When the etch step (*Ge)Ge(OH)3 + H2O(g) → *GeH + Ge(OH)4(g) (H2O breaking the last Ge-Ge back bond; once the site has reacted with 2 H2O) on Si0.5Ge0.5(100) 2×1 with a single H bonded to each dimer atom (surface unit cell of 1.22 nm²) is calculated with transition-state theory on RPBE//r2SCAN+rVV10 (remark: r2SCAN+rVV10 missed its lab check on barriers; one random arrangement of the alloy), the log10 of the rate of crossing the barrier in s⁻¹ (from the gas at 1 Torr, per free site, 25 °C) is -22.8, the log10 of the rate of crossing the barrier in s⁻¹ (from the gas at 1 Torr, per free site, 250 °C) is -12.4, the log10 of the rate of crossing the barrier in s⁻¹ (from the gas at 1 Torr, per free site, 600 °C) is -6.7 and the log10 of the rate constant of crossing the barrier in s⁻¹ (from the adsorbed state, 25 °C) is -14.6.
When an extra O atom in amorphous Ta75Si25 (mean over cells, no tunneling) is calculated with PBEsol + harmonic transition-state theory on rescaled r2SCAN geometries and vibrations (remark: not checked against measurements; the glass itself settled at a site, which makes this unsure; for H in metallic glasses such barriers are mostly above the measured ones; a learned potential made the glass; may be off by several orders of magnitude), the log10 of the diffusivity in m²/s (25 °C) is -39.7, the log10 of the diffusivity in m²/s (100 °C) is -33.1 and the log10 of the diffusivity in m²/s (400 °C) is -21.3.
When the reaction BH3(g) + H* → BH2* + H2(g) (exchange with a surface group; the two bonds swap partners) at a surface Si atom that is rebonded to a step on hydrogen-terminated Si(001)-2×1 surface with SB steps in the rebonded configuration (surface cell area 4.73 nm²) is calculated with r2SCAN+rVV10 (remark: the saddle covers only a later part of the step), the zero-point correction to the activation barrier (from the adsorbed state) is -0.14 eV and the zero-point correction to the transition-state energy (relative to the separated reactants) is -0.01 eV.
We ran one-shot HSE06 on r2SCAN+rVV10 orbitals and geometries on a free-standing α-Al2O3(01-12) slab (corundum, R-3c) with 8 cation layers (Miller indices referred to a 4.8 × 4.8 × 13.0 Å cell, 1 NH3 adsorbed per 24 Å² surface cell on each side) (remark: not checked against measurements) and found that its surface energy (mean of both faces, relative to the crystal and free NH3 at 0 K) is 0.95 J/m2, its energy relative to the bulk α (corundum, R-3c) phase and free NH3 at 0 K is 179.8 meV per cation and its energy change from the bare film (per NH3 taken up, negative if favorable) is -1.295 eV.
We ran RPBE//rev-vdW-DF2 on HBr* dissociation into Br* and H* on N-covered Mo(110) (8.0 N atoms nm⁻²) (1.12 nm² surface supercell) (remark: not checked against measurements) and found that its reaction energy (each species adsorbed separately) is -0.82 eV.
When the gas-phase ion-pair formation e⁻ + Co(CO)4 → Co(CO)3⁻ + CO⁺ + e⁻ is calculated with ωB97M-V//ωB97X-D3(BJ) (remark: not checked against measurements; far from the other functionals; the double hybrid and the other functionals disagree), the thermochemical threshold energy at 0 K is 14.01 eV.
We ran DD-r2SCAN on a Cu-on-Sn substitution (Cu_Sn) in rutile tin(IV) oxide (lowest-energy structure taken separately for each charge) (remark: the spin is unsure; the supercell may bias an open shell's anisotropy; not checked against measurements) and found that its slope of the formation energy with tensile biaxial strain in the (001) plane (charge 0) is 68 meV/% and its slope of the formation energy with tensile strain under uniaxial stress along [100] (charge 0) is 14 meV/%.
When polar orthorhombic (Pca21) HfO2 with Al on 3.12% of the cation sites and Nb on 3.12% of the cation sites (stress-free, one quasi-random Hf30AlNbO64 cell) is calculated with DFT (LDA), the mean static permittivity (at fixed strain) is 21.8, the static permittivity along the long axis a (at fixed strain) is 19.3, the static permittivity along b (at fixed strain) is 24.0 and the static permittivity along the polar axis c (at fixed strain) is 21.9.
We ran PBE0-D3(BJ)//ωB97X-D3(BJ) on gaseous MoOCl(OMe) (name: chloro(methoxo)oxomolybdenum) (remark: the singlet is spin-contaminated, so the true gap may differ much) and found that its electronic energy of the singlet relative to the triplet is 0.24 eV.
We ran r2SCAN ΔSCF on an In atom (neighbours O at 2.07, 2.09, 2.19, 2.20 and 2.21 Å; nearest metal In at 3.23 Å; 2.36 Å from the defect) at an O vacancy (charge +2; the missing O was bonded to 1 In, 2 Ga and 1 Zn; nearest metals Ga at 2.3 Å, In at 2.4 Å, Ga at 2.5 Å, Ga at 2.8 Å and Zn at 2.9 Å) in amorphous InGaZnO4 (remark: not checked against measurements; a learned potential made the glass; without the cell's charged background, about 0.2 eV higher per unit of positive charge) and found that its core-level In 3d binding-energy shift (relative to its element's mean in the defect-free film) is 0.50 eV.
We ran r2SCAN+rVV10//rev-vdW-DF2 on the reaction Al(N(CH3)2)2(Cp)* → Al(N(CH3)2)2* + (Cp)* on Al-terminated γ-TiAl(110) (remark: the same calculation in rev-vdW-DF2 missed its lab check; the slab's lower magnetic state isn't used) and found that its activation barrier from the adsorbed reactant is 0.33 eV and its energy of the transition state relative to the gas-phase reactant is -2.45 eV.
When the gas-phase dissociative electron attachment e⁻ + AlMe(AsH3) → Al(AsH3)⁻ + CH3 is calculated with B2GP-PLYP-D3(BJ)//ωB97X-D3(BJ) (remark: not checked against measurements), the thermochemical threshold energy at 0 K is 2.41 eV.
When a surface Si atom (bonded to 4 Ni and Si, and to Ru of the adsorbate; 0.1 Å above the adsorbate-free surface's top heavy atom) beside reacted RuCp2 (rearranged) on bare NiSi (010) substrate (Pnma axes, b < a, c) (0.89 nm⁻² coverage) is calculated with PBEsol ΔSCF on r2SCAN+rVV10 geometries (remark: its lab check passed, but had no case like this; the thin slab distorts; the surface is metastable, as it has a lower form; other products may be lower), the core-level Si 2p3/2 binding energy (from the Fermi level, calibrated to one measured line) is 99.73 eV and the core-level Si 2p3/2 binding-energy shift (relative to the substrate's own line) is -0.04 eV.
When monoclinic (P21/c) ZrO2 with La on 3.12% of the cation sites, Al on 3.12% of the cation sites and compensating vacancies on 1.56% of the O sites (stress-free, one quasi-random Zr30LaAlO63 cell) is calculated with r2SCAN+rVV10 (remark: not checked against measurements), the Hill bulk modulus is 176 GPa and the Hill shear modulus is 85 GPa.
When the reactant complex of the gas-phase reaction Si(CH3)2(N(CH3)2)2 + Si(OH)2(OSiH3)2 → Si(CH3)2(N(CH3)2)(OSi(OH)(OSiH3)2) + HN(CH3)2 (singlet; second reactant: a molecular model of a geminal silanol; surface modeled: silica) is calculated with r2SCAN-D4//ωB97X-D3(BJ) (remark: not checked against measurements), the enthalpy at 298 K relative to the separated reactants is -56.0 kJ/mol.
When the vacancy–vacancy complex (V_C–V_C) in 4H-carborundum (4H polytype, charge -1, spin 1/2, on the quasi-cubic site of C and the quasi-cubic site of C, about C1 symmetry, nucleus: C with 4 Si at 1.86 to 1.89 Å, 4.79 Å from the atom with the most spin) is calculated with hybrid DFT (HSE06), the isotropic ¹³C hyperfine coupling a is 22.0 MHz, the axial ¹³C hyperfine coupling b (A∥ = a + 2b) is 2.65 MHz, the net spin on the atom (in its Voronoi cell) is 0.030 electrons, the net s spin on the atom (in its PAW sphere) is 0.003 electrons and the net p spin on the atom (in its PAW sphere) is 0.013 electrons.